Relaxed structures from a DFT study of these cases:
- an O vacancy with added F near the interface of Al2O3 on Ga-terminated GaAs(001)
- an O vacancy near the interface of Al2O3 on Ga-terminated GaAs(001)

They can include metastable forms and reference structures, such as a clean host or a free molecule. Learned potentials proposed many of the starting structures, and made any amorphous part.

A periodic cell (Al56As48Ga56H2O95), relaxed in r2SCAN:
257
Lattice="11.3358 0 0 0 11.3358 0 -0.0466 0.1965 31.2178" pbc="T T T"
Ga 8.667 8.699 0.165
Ga 2.577 8.824 0.246
Ga 8.168 2.747 0.27
O 1.717 4.074 0.272
Ga 5.8 5.501 0.329
Ga 0.133 11.255 0.319
Ga 5.276 0.474 0.507
Ga 2.863 2.904 1.002
As 9.819 4.295 1.386
As 1.264 7.153 1.477
As 7.067 7.267 1.485
As 4.108 10.057 1.713
As 9.896 10.06 1.741
As 1.338 1.328 1.921
As 6.972 1.466 1.886
As 4.372 4.447 1.959
Ga 8.463 5.744 2.917
Ga 11.225 2.967 2.99
Ga 2.697 5.847 3.042
Ga 5.615 8.607 3.005
Ga 11.3 8.536 3.053
Ga 8.456 0.045 3.201
Ga 5.705 2.973 3.336
Ga 2.79 11.347 3.303
As 1.332 4.348 4.447
As 9.854 7.126 4.443
As 9.854 1.565 4.506
As 4.17 7.23 4.462
As 7.005 9.959 4.531
As 4.208 1.512 4.612
As 7.142 4.439 4.57
As 1.328 9.924 4.585
Ga 11.266 0.102 5.911
Ga 2.743 2.95 5.936
Ga 11.27 5.747 5.9
Ga 5.598 5.809 5.894
Ga 8.451 8.538 5.907
Ga 5.632 0.082 5.979
Ga 8.484 2.955 5.971
Ga 2.793 8.579 5.974
As 1.345 1.503 7.349
As 4.195 4.373 7.315
As 1.355 7.154 7.34
As 9.86 9.999 7.311
As 7.05 1.528 7.356
As 9.887 4.351 7.38
As 7.015 7.177 7.357
As 4.199 10.011 7.375
Ga 8.47 0.089 8.741
Ga 5.604 2.948 8.746
Ga 11.287 8.597 8.748
Ga 2.772 0.088 8.775
Ga 11.277 2.914 8.783
Ga 8.429 5.748 8.772
Ga 2.786 5.769 8.753
Ga 5.624 8.611 8.786
As 1.375 4.345 10.145
As 4.206 1.514 10.155
As 9.862 1.482 10.196
As 7.005 4.346 10.206
As 4.179 7.206 10.181
As 9.854 7.184 10.155
As 1.368 9.991 10.201
As 7.066 10.032 10.166
Ga 2.77 2.923 11.545
Ga 11.292 5.766 11.541
Ga 5.653 0.116 11.565
Ga 8.416 2.885 11.603
Ga 5.586 5.811 11.602
Ga 8.46 8.602 11.588
Ga 11.287 11.403 11.621
Ga 2.79 8.594 11.667
As 9.888 4.326 12.919
As 1.392 1.515 12.98
As 4.126 4.374 12.95
As 1.328 7.133 13.039
As 6.993 7.26 13.01
As 9.901 9.947 13.044
As 4.272 10.063 13.006
As 6.998 1.497 13.075
Ga 8.475 5.787 14.247
Ga 2.899 0.191 14.395
Ga 11.278 2.913 14.362
Ga 5.524 3.027 14.382
Ga 8.438 11.32 14.425
Ga 2.688 5.666 14.463
Ga 0.035 8.596 14.532
Ga 5.612 8.68 14.541
As 7.04 4.45 15.645
As 9.886 1.44 15.729
As 4.124 7.126 15.762
As 9.817 7.061 15.815
As 1.674 9.978 15.768
As 4.135 1.732 15.913
As 1.243 4.228 15.958
As 7.121 10.029 16.056
Ga 0.241 0.164 16.918
Ga 8.375 2.913 16.915
Ga 5.851 0.529 17.136
Ga 5.705 5.898 17.089
Ga 10.841 5.373 17.269
Ga 8.291 8.144 17.368
Ga 2.768 8.276 17.423
Ga 2.363 2.688 17.564
O 7.095 1.912 17.941
O 9.466 4.021 17.939
O 6.645 7.367 17.927
O 1.069 7.774 17.866
O 1.275 1.247 18.155
H 5.032 4.97 18.158
O 11.039 10.514 18.378
O 4.726 11.336 18.454
O 9.556 8.138 18.782
O 4.115 8.429 18.782
Al 0.038 8.813 18.802
O 2.8 3.785 19.059
O 11.239 5.309 19.062
Al 5.937 7.761 19.586
O 1.843 9.94 19.561
Al 0.924 11.434 19.573
Al 7.258 2.241 19.683
Al 10.01 3.961 19.658
Al 5.063 0.44 20.035
Al 1.322 4.778 20.039
Al 3.405 9.443 20.045
O 8.983 2.355 20.085
Al 4.339 3.688 20.111
O 6.276 3.741 20.099
O 0.274 3.166 20.246
O 6.769 0.632 20.341
O 7.538 6.999 20.301
O 5.222 6.278 20.391
O 1.979 6.488 20.385
Al 9.089 7.757 20.506
O 11.218 8.51 20.611
O 6.078 9.299 20.572
O 4.339 1.979 20.665
O 10.785 11.352 20.737
O 8.953 4.872 20.829
Al 7.044 5.361 20.78
O 1.752 0.976 21.007
Al 3.602 6.522 21.096
O 4.049 10.821 21.141
O 8.77 9.387 21.166
Al 9.649 1.242 21.257
O 3.417 4.61 21.318
Al 7.344 10.46 21.276
Al 0.595 7.007 21.43
O 3.704 8.311 21.369
Al 10.433 9.848 21.586
Al 0.858 2.338 21.661
O 0.307 5.209 21.668
Al 3.3 1.08 21.82
O 9.907 7.084 22.075
O 8.504 0.352 22.183
Al 5.027 9.23 22.273
Al 9.933 5.24 22.374
O 10.686 1.965 22.527
O 6.755 5.248 22.537
O 2.163 2.797 22.798
O 6.446 10.342 22.883
O 3.572 6.432 22.998
O 1.068 7.654 23.026
Al 3.091 4.466 23.078
O 6.035 7.866 23.088
O 6.656 2.123 23.264
O 8.976 3.872 23.315
O 10.803 9.751 23.301
O 3.989 0.817 23.435
Al 5.427 6.173 23.401
Al 7.185 3.819 23.513
O 4.721 4.308 23.712
O 3.738 9.379 23.662
Al 7.653 0.371 23.758
Al 10.658 7.575 23.823
Al 2.684 7.864 23.765
Al 9.819 2.486 23.988
O 10.64 5.791 24.026
Al 7.153 8.861 24.112
O 1.494 0.726 24.246
Al 5.321 1.623 24.278
O 8.279 10.197 24.526
Al 0.389 10.708 24.48
Al 3.088 10.877 24.486
Al 1.551 2.593 24.613
O 2.083 4.429 24.581
O 8.778 7.809 24.691
O 8.765 1.405 24.838
O 11.162 3.084 24.936
O 5.324 6.273 25.147
O 1.754 9.748 25.069
O 6.43 0.501 25.214
O 6.861 4.22 25.187
Al 10.885 4.797 25.406
Al 5.058 4.434 25.508
O 2.337 7.19 25.469
Al 9.499 9.392 25.494
O 4.71 2.624 25.57
O 11.029 8.175 25.553
O 6.147 8.963 25.656
O 10.607 10.797 25.827
O 3.996 11.397 25.949
Al 2.265 5.467 26.025
Al 1.346 8.474 26.226
O 9.417 5.136 26.346
Al 7.798 1.161 26.424
O 2.031 2.298 26.381
Al 5.882 7.345 26.388
Al 5.66 10.533 26.388
Al 8.986 7.111 26.508
Al 3.702 1.72 26.631
Al 7.646 4.579 26.736
O 3.753 4.86 26.692
O 0.645 5.228 26.74
O 7.371 6.518 26.861
O 7.936 2.784 27.056
O 8.896 8.925 27.093
O 4.619 7.24 27.61
Al 10.546 11.092 27.558
O 6.694 11.498 27.62
O 9.087 0.692 27.813
Al 0.872 2.301 27.783
O 6.05 4.535 27.784
O 2.091 9.01 27.766
O 4.833 9.844 27.862
O 0.71 0.557 28.029
O 10.686 3.167 27.996
O 9.978 6.93 27.996
Al 10.422 5.183 28.099
O 4.353 1.674 28.245
Al 4.506 5.547 28.289
Al 9.03 2.65 28.439
Al 3.747 8.543 28.405
O 11.016 9.705 28.516
O 8.63 4.522 28.741
Al 9.667 8.554 28.769
Al 4.83 11.311 28.798
Al 1.425 10.35 28.926
O 1.868 2.841 29.133
O 3.049 5.387 29.173
Al 7.701 11.459 29.225
Al 6.954 4.859 29.286
O 3.022 11.289 29.312
Al 3.136 1.717 29.558
O 0.108 5.346 29.59
O 5.697 6.037 29.734
O 8.431 9.842 29.713
Al 1.718 4.574 29.817
O 8.296 1.85 29.888
O 3.528 8.489 30.085
O 6.02 11.45 30.099
H 10.784 0.96 30.399
O 9.787 7.726 30.472
O 1.172 10.136 30.712
O 6.904 4.218 30.92
O 3.947 1.972 31.075
Ga 10.861 6.263 31.144

A periodic cell (Al56As48FGa56H2O95, charge -1), relaxed in r2SCAN:
258
Lattice="11.3358 0 0 0 11.3358 0 -0.0466 0.1965 31.2178" pbc="T T T"
Ga 8.168 2.775 0.23
O 1.77 4.134 0.239
Ga 8.678 8.721 0.153
Ga 2.613 8.816 0.202
Ga 5.802 5.516 0.267
Ga 0.146 11.24 0.303
Ga 5.293 0.482 0.499
Ga 2.871 2.93 0.985
As 9.825 4.312 1.363
As 1.282 7.165 1.464
As 7.069 7.273 1.463
As 4.117 10.06 1.697
As 9.907 10.067 1.744
As 1.339 1.348 1.899
As 6.989 1.489 1.869
As 4.393 4.467 1.937
Ga 8.469 5.753 2.897
Ga 11.22 2.977 2.978
Ga 2.708 5.853 3.024
Ga 11.313 8.54 3.043
Ga 5.619 8.608 2.991
Ga 8.459 0.06 3.19
Ga 2.791 0.022 3.278
Ga 5.715 2.984 3.318
As 1.339 4.354 4.438
As 9.86 7.13 4.436
As 9.857 1.572 4.506
As 4.174 7.233 4.46
As 7.009 9.964 4.521
As 4.214 1.517 4.598
As 7.149 4.446 4.562
As 1.335 9.934 4.577
Ga 11.269 0.104 5.909
Ga 2.745 2.95 5.929
Ga 5.602 5.808 5.891
Ga 11.277 5.751 5.896
Ga 8.452 8.54 5.902
Ga 5.631 0.081 5.974
Ga 8.483 2.959 5.971
Ga 2.794 8.583 5.971
As 4.199 4.369 7.316
As 1.357 7.159 7.349
As 9.859 10 7.313
As 1.348 1.503 7.351
As 7.049 1.526 7.358
As 9.893 4.354 7.378
As 7.016 7.174 7.359
As 4.199 10.009 7.38
Ga 8.465 0.083 8.749
Ga 2.77 0.086 8.785
Ga 5.6 2.939 8.756
Ga 11.275 2.911 8.786
Ga 8.434 5.745 8.777
Ga 2.791 5.764 8.76
Ga 5.615 8.596 8.793
Ga 11.282 8.602 8.762
As 4.2 1.506 10.175
As 9.86 1.478 10.205
As 1.376 4.335 10.15
As 7.017 4.329 10.209
As 4.181 7.189 10.205
As 9.846 7.186 10.169
As 1.36 10.001 10.221
As 7.053 10.022 10.171
Ga 11.298 5.766 11.542
Ga 5.638 0.088 11.589
Ga 2.759 2.913 11.571
Ga 8.406 2.859 11.63
Ga 5.607 5.782 11.618
Ga 8.438 8.6 11.608
Ga 11.285 0.088 11.656
Ga 2.772 8.586 11.681
As 9.898 4.313 12.914
As 1.385 1.527 13.045
As 4.15 4.339 12.958
As 6.988 7.246 13.038
As 4.257 10.033 13.031
As 6.992 1.451 13.104
As 1.323 7.119 13.052
As 9.872 9.966 13.055
Ga 8.486 5.751 14.245
Ga 2.886 0.15 14.438
Ga 5.489 2.94 14.417
Ga 11.284 2.981 14.431
Ga 2.776 5.696 14.457
Ga 11.297 8.574 14.512
Ga 8.421 11.296 14.509
Ga 5.541 8.602 14.59
As 6.995 4.442 15.582
As 9.879 1.478 15.777
As 9.816 7.034 15.84
As 1.578 9.956 15.778
As 3.991 7.208 15.888
As 4.116 1.627 15.992
As 1.353 4.303 15.96
As 7.069 9.927 16.101
Ga 8.237 2.877 16.871
Ga 0.209 0.169 16.971
Ga 5.589 5.819 17.038
Ga 5.798 0.372 17.25
Ga 0.149 5.96 17.338
Ga 8.176 7.984 17.385
Ga 2.358 2.686 17.61
Ga 2.61 8.59 17.725
O 7.042 1.715 17.836
H 4.935 4.718 17.917
O 0.88 7.667 17.916
O 6.642 7.116 18.004
O 1.266 1.205 18.187
O 8.716 3.655 18.443
O 11.147 10.374 18.407
O 4.293 8.404 18.638
O 4.752 11.24 18.714
Al 11.07 8.676 18.835
O 11.219 5.087 18.935
O 9.391 7.964 18.902
O 2.809 3.832 18.989
O 2.305 9.96 19.241
Al 7.525 2.388 19.465
Al 5.732 7.613 19.583
Al 1.08 11.265 19.572
Al 9.972 3.914 19.729
Al 4.013 9.733 19.818
O 6.316 3.712 19.898
Al 4.343 3.977 20.071
O 4.895 5.969 20.142
Al 5.17 0.761 20.161
Al 1.318 4.757 20.178
O 6.893 0.753 20.297
O 1.879 6.565 20.336
O 9.065 2.355 20.381
O 0.291 3.166 20.359
O 6.048 9.352 20.431
O 7.226 6.928 20.498
Al 8.807 7.663 20.625
O 0.025 8.639 20.587
O 4.32 2.196 20.737
Al 7.067 5.16 20.671
O 10.836 11.284 20.738
O 8.921 5.004 20.828
O 1.818 0.862 21.003
Al 3.481 6.554 21.117
O 8.713 9.37 21.11
O 3.935 8.32 21.18
Al 7.327 10.522 21.214
O 4.227 10.98 21.229
O 3.075 4.584 21.268
Al 9.701 1.132 21.37
Al 0.547 7.084 21.438
O 0.179 5.314 21.637
Al 10.39 9.795 21.593
Al 0.859 2.195 21.668
Al 3.322 1.196 21.879
O 9.916 7.231 22.035
O 8.528 0.253 22.237
O 6.417 4.877 22.314
Al 5.026 9.285 22.266
Al 9.837 5.368 22.444
O 10.769 1.774 22.641
O 2.118 2.725 22.796
O 3.397 6.366 22.945
O 6.45 10.383 22.853
O 1.04 7.729 23.035
O 6.214 7.979 23.019
Al 3.038 4.48 23.055
O 6.661 2.067 23.18
O 9.057 3.794 23.208
O 10.751 9.745 23.336
Al 7.286 3.705 23.374
Al 6.318 6.29 23.401
O 3.969 0.874 23.508
F 8.066 6.098 23.472
O 3.723 9.352 23.614
O 4.494 3.736 23.743
Al 7.554 0.467 23.751
Al 2.679 7.807 23.76
Al 10.662 7.7 23.86
Al 9.869 2.457 23.998
O 10.63 5.893 24.046
Al 7.189 9.046 24.1
Al 5.196 1.967 24.183
O 1.503 0.722 24.291
Al 0.396 10.716 24.481
Al 3.099 10.887 24.49
Al 1.553 2.586 24.603
O 2.006 4.448 24.558
O 8.237 10.361 24.635
O 8.839 8.008 24.695
O 8.703 1.507 24.833
O 5.385 6.224 24.907
O 11.169 3.103 24.96
O 6.855 4.203 25.016
O 1.761 9.752 25.064
O 6.355 0.585 25.197
Al 5.027 4.4 25.372
Al 10.91 4.835 25.379
O 2.344 7.202 25.475
Al 9.481 9.516 25.529
O 11.039 8.219 25.623
O 6.1 9.002 25.584
O 4.9 2.62 25.807
O 10.625 10.874 25.835
Al 2.255 5.477 25.994
O 3.944 11.37 26.005
Al 5.845 7.34 26.22
Al 1.367 8.493 26.231
O 9.425 5.144 26.327
Al 5.641 10.591 26.343
Al 7.703 1.236 26.376
O 2.08 2.335 26.378
Al 9.011 7.192 26.464
Al 7.635 4.614 26.579
O 3.799 4.931 26.58
Al 3.741 1.709 26.657
O 0.646 5.26 26.743
O 7.375 6.555 26.651
O 7.934 2.852 27.037
O 8.89 8.986 27.117
O 4.643 7.257 27.506
O 6.673 0.214 27.622
Al 10.554 11.151 27.569
O 6.12 4.614 27.715
O 9.077 0.734 27.815
Al 0.903 2.328 27.765
O 2.118 9.018 27.772
O 4.881 9.849 27.862
O 0.739 0.585 28.034
O 10.71 3.177 27.982
O 9.934 6.952 27.991
Al 10.414 5.204 28.083
Al 4.553 5.567 28.197
O 4.349 1.673 28.293
Al 9.042 2.683 28.408
Al 3.792 8.55 28.372
O 11.025 9.744 28.511
O 8.704 4.538 28.804
Al 9.673 8.59 28.758
Al 4.869 11.321 28.787
Al 1.443 10.359 28.908
O 1.878 2.842 29.145
O 3.097 5.364 29.082
Al 7.005 4.884 29.235
Al 7.722 11.494 29.195
O 3.043 11.261 29.334
Al 3.128 1.692 29.576
O 0.147 5.388 29.559
O 5.733 6.067 29.676
O 8.447 9.874 29.719
Al 1.756 4.596 29.772
O 8.306 1.883 29.874
O 3.568 8.436 30.06
O 6.045 11.461 30.106
H 10.783 0.942 30.391
O 9.811 7.755 30.469
O 1.186 10.122 30.702
O 6.89 4.23 30.874
O 3.939 1.964 31.095
Ga 10.884 6.281 31.112

A periodic cell (Al56As48FGa56H2O95, charge -1), relaxed in r2SCAN:
258
Lattice="11.3358 0 0 0 11.3358 0 -0.0466 0.1965 31.2178" pbc="T T T"
Ga 8.18 2.732 0.242
Ga 8.68 8.689 0.166
Ga 2.618 8.799 0.239
O 1.675 4.009 0.29
Ga 5.81 5.491 0.299
Ga 0.159 11.221 0.316
Ga 5.298 0.44 0.485
Ga 2.865 2.87 1.004
As 9.83 4.281 1.377
As 1.282 7.139 1.476
As 7.075 7.25 1.484
As 4.127 10.041 1.72
As 9.91 10.045 1.748
As 1.343 1.299 1.937
As 6.985 1.452 1.87
As 4.378 4.432 1.934
Ga 8.474 5.727 2.908
Ga 11.232 2.954 2.983
Ga 2.711 5.829 3.033
Ga 5.628 8.588 3.007
Ga 11.312 8.517 3.051
Ga 8.464 0.039 3.196
Ga 5.712 2.959 3.314
Ga 2.804 11.325 3.309
As 1.342 4.336 4.448
As 9.861 7.112 4.445
As 9.859 1.555 4.511
As 4.177 7.212 4.466
As 7.015 9.949 4.533
As 4.219 1.502 4.612
As 7.144 4.423 4.562
As 1.335 9.905 4.591
Ga 11.272 0.089 5.912
Ga 2.75 2.938 5.937
Ga 11.281 5.738 5.902
Ga 5.605 5.791 5.895
Ga 8.458 8.526 5.91
Ga 5.638 0.069 5.983
Ga 8.483 2.945 5.972
Ga 2.797 8.56 5.981
As 4.201 4.36 7.323
As 9.861 9.991 7.319
As 1.349 1.493 7.353
As 7.051 1.519 7.365
As 9.89 4.345 7.378
As 1.358 7.146 7.359
As 7.017 7.163 7.361
As 4.199 9.998 7.382
Ga 2.773 0.08 8.785
Ga 8.469 0.08 8.752
Ga 5.604 2.934 8.762
Ga 11.275 2.907 8.784
Ga 8.438 5.741 8.779
Ga 2.795 5.758 8.766
Ga 5.618 8.592 8.792
Ga 11.286 8.598 8.766
As 1.374 4.333 10.148
As 4.2 1.503 10.176
As 9.86 1.48 10.205
As 7.019 4.332 10.211
As 4.182 7.192 10.204
As 9.846 7.187 10.17
As 1.361 10.002 10.224
As 7.051 10.024 10.168
Ga 11.301 5.769 11.539
Ga 5.639 0.09 11.59
Ga 2.757 2.914 11.565
Ga 8.409 2.865 11.629
Ga 5.611 5.791 11.616
Ga 8.44 8.61 11.604
Ga 11.287 0.096 11.654
Ga 2.778 8.593 11.681
As 4.147 4.346 12.944
As 9.902 4.321 12.913
As 1.382 1.538 13.044
As 1.325 7.128 13.045
As 6.987 7.265 13.033
As 4.257 10.043 13.038
As 6.991 1.46 13.1
As 9.869 9.982 13.051
Ga 8.49 5.773 14.227
Ga 2.884 0.17 14.437
Ga 5.486 2.954 14.402
Ga 11.285 2.993 14.435
Ga 2.781 5.705 14.443
Ga 11.301 8.592 14.495
Ga 8.421 11.316 14.508
Ga 5.544 8.615 14.599
As 6.989 4.467 15.552
As 9.874 1.502 15.784
As 9.82 7.06 15.817
As 1.569 9.977 15.771
As 3.989 7.208 15.882
As 4.108 1.659 15.984
As 1.353 4.329 15.96
As 7.07 9.961 16.103
Ga 8.234 2.927 16.856
Ga 0.206 0.192 16.972
Ga 5.6 5.83 17.03
Ga 5.798 0.42 17.242
Ga 0.144 6 17.318
Ga 8.199 8.021 17.366
Ga 2.356 2.724 17.618
Ga 2.605 8.61 17.699
O 7.013 1.796 17.814
H 4.982 4.724 17.943
O 0.879 7.696 17.919
O 6.657 7.15 17.952
O 1.265 1.238 18.181
O 8.697 3.736 18.421
O 11.138 10.408 18.419
O 4.281 8.422 18.598
O 4.733 11.303 18.694
Al 11.079 8.709 18.846
O 11.227 5.127 18.919
O 9.413 7.985 18.881
O 2.805 3.885 19.015
O 2.291 9.983 19.212
Al 7.518 2.436 19.451
Al 5.793 7.67 19.524
Al 1.084 11.292 19.565
Al 9.985 3.923 19.681
Al 4.014 9.763 19.769
O 6.34 3.771 19.975
Al 4.376 4.029 20.079
Al 1.352 4.782 20.126
O 4.924 6.053 20.122
Al 5.179 0.798 20.154
O 6.907 0.807 20.239
O 9.102 2.341 20.284
O 0.308 3.202 20.32
O 1.917 6.602 20.314
O 6.064 9.391 20.278
O 7.286 6.948 20.442
Al 8.856 7.677 20.615
O -0.025 8.626 20.619
O 4.327 2.238 20.738
Al 7.12 5.212 20.743
O 10.867 11.291 20.765
O 8.97 4.96 20.862
O 1.813 0.909 20.978
Al 3.529 6.665 21.055
O 8.705 9.365 21.103
Al 7.312 10.539 21.138
O 3.888 8.44 21.156
O 4.18 11.022 21.177
Al 9.701 1.149 21.329
O 3.133 4.657 21.3
Al 0.596 7.104 21.424
Al 0.842 2.228 21.64
O 0.266 5.327 21.613
Al 10.351 9.831 21.635
Al 3.317 1.211 21.855
O 9.877 7.166 22.083
O 8.581 0.219 22.198
Al 4.967 9.466 22.261
O 6.477 5.082 22.405
Al 9.969 5.316 22.404
O 10.714 1.897 22.588
O 6.32 10.642 22.631
O 2.114 2.732 22.78
O 3.729 6.473 22.924
Al 3.071 4.367 23.043
O 1.148 7.662 23.032
O 5.991 8.134 22.962
O 6.713 2.13 23.223
O 8.997 3.915 23.32
Al 5.636 6.42 23.361
O 10.803 9.677 23.355
O 3.943 0.911 23.504
Al 7.201 3.822 23.457
O 3.673 9.436 23.609
Al 7.522 0.294 23.681
O 4.556 3.751 23.749
Al 2.772 7.836 23.765
Al 10.775 7.647 23.932
Al 9.787 2.462 23.994
O 10.7 5.837 24.03
F 7.312 6.642 24.078
Al 5.24 1.932 24.165
Al 7.29 8.506 24.194
O 1.455 0.712 24.252
O 8.168 10.061 24.43
O 2.059 4.441 24.537
Al 0.4 10.669 24.523
Al 3.083 10.93 24.501
Al 1.521 2.558 24.598
O 8.723 1.349 24.799
O 9.043 7.852 24.801
O 11.142 3.082 24.941
O 6.808 4.22 25.121
O 5.119 6.171 25.065
O 6.39 0.468 25.169
O 1.799 9.807 25.16
Al 10.892 4.803 25.395
Al 4.993 4.349 25.473
O 2.425 7.191 25.461
Al 9.471 9.459 25.505
O 11.186 8.213 25.643
O 6.142 8.828 25.64
O 4.909 2.553 25.79
O 10.564 10.84 25.822
Al 2.278 5.458 25.993
O 3.977 11.335 26.005
Al 7.697 1.183 26.339
O 9.421 5.131 26.343
Al 5.8 7.218 26.332
Al 1.466 8.482 26.261
Al 5.671 10.475 26.312
O 2.073 2.283 26.356
Al 8.997 7.116 26.538
Al 3.745 1.666 26.653
Al 7.625 4.571 26.658
O 3.722 4.79 26.713
O 0.66 5.231 26.728
O 7.354 6.493 26.789
O 7.955 2.79 27.008
O 8.907 8.948 27.117
O 4.589 7.162 27.607
Al 10.547 11.092 27.566
O 6.674 11.493 27.603
O 9.079 0.685 27.83
Al 0.904 2.28 27.757
O 6.083 4.524 27.783
O 2.149 8.965 27.833
O 4.898 9.78 27.855
O 0.735 0.536 28.008
O 10.713 3.142 27.976
O 9.952 6.912 28.031
Al 10.425 5.16 28.098
O 4.363 1.647 28.284
Al 4.52 5.473 28.296
Al 9.044 2.622 28.398
Al 3.815 8.508 28.443
O 11.037 9.707 28.528
Al 4.897 11.287 28.741
O 8.682 4.49 28.769
Al 9.687 8.559 28.778
Al 1.453 10.329 28.917
O 1.873 2.782 29.143
Al 7.729 11.452 29.189
Al 7.003 4.85 29.27
O 3.139 5.262 29.28
O 3.06 11.225 29.305
Al 3.146 1.651 29.568
O 0.147 5.334 29.577
O 5.756 6.045 29.715
O 8.453 9.833 29.723
Al 1.732 4.509 29.833
O 8.308 1.848 29.875
O 3.613 8.414 30.132
O 6.048 11.426 30.088
H 10.809 0.928 30.401
O 9.82 7.725 30.489
O 1.207 10.109 30.714
O 6.913 4.205 30.909
O 3.936 1.921 31.097
Ga 10.887 6.246 31.13
